## Ga₅InTe₃Se₃, neutral antisite Se on the Te sublattice (Se_Te) (site 1 of 3) in a sheet, supercell size: 36 atoms
PBEsol+D3 results
ionisation energy: 5.36 eV